Crystal, Functional, Remark, "Segregation energy from the Mo lattice interior, most stable bulk site as reference (negative = stable segregation) [eV]"
intergranular diffusion of phosphorus along the Σ3(112)[11̄0] symmetrical tilt boundary of bcc molybdenum, DFT (PBEsol), the same calculation in r2SCAN missed its lab check, -0.39